HCHO adsorbed on the (10-11) facet of Ni<sub>2</sub>Al<sub>3</sub> with Al as the terminating layer | detailed balance with unit sticking on optB88-vdW//rev-vdW-DF2 (remark: the same calculation in rev-vdW-DF2 missed its lab check on binding energies) | log10 of the desorption rate constant in s⁻¹ at 200 °C -10.4 | log10 of the desorption rate constant in s⁻¹ at 300 °C -5.6 | log10 of the desorption rate constant in s⁻¹ at 400 °C -2.2
I(ads) as an atomic adsorbate on Al-terminated NiAl(100) | detailed balance with unit sticking on rev-vdW-DF2 (remark: this method missed its lab check on binding energies) | log10 of the desorption rate constant in s⁻¹ at 200 °C -21.3 | log10 of the desorption rate constant in s⁻¹ at 300 °C -15.2 | log10 of the desorption rate constant in s⁻¹ at 400 °C -10.9
CH3Cl adsorbed on Al/Cu-terminated η2-CuAl(001) (axes b < c < a) | detailed balance with unit sticking on rev-vdW-DF2 (remark: this method missed its lab check on binding energies) | log10 of the desorption rate constant in s⁻¹ at 200 °C 10.7 | log10 of the desorption rate constant in s⁻¹ at 300 °C 11.3 | log10 of the desorption rate constant in s⁻¹ at 400 °C 11.7